First-principles data

| formula | case | method | remark | dTS(H–N) of the bond formed in the reaction [Å] | dTS(C–H) of the bond cleaved in the reaction [Å] | lower limit of the transition-state imaginary frequency [cm-1] |
|---|---|---|---|---|---|---|
| bare cubic TaN(100), distorted | reaction SiMe2(NMe2)2 → C6H17N2Si* + H* (by C-H scission, with the H going to the surface's N; SiMe2(NMe2)2 = bis(dimethylamino)dimethylsilane), 1.54 nm² cell | r2SCAN+rVV10 | a structure isn't fully relaxed; the ideal slab's distortion is peculiar to this cell | 1.35 | 1.50 | 1460 |